* BAlSbAs (space group Pmc2<sub>1</sub>), Pm-ordered, unlike-pair fraction 67%: PET-MAD-S 1.6 (machine-learned potential) energy relative to the Pm order with 50% unlike pairs -24.35 meV/atom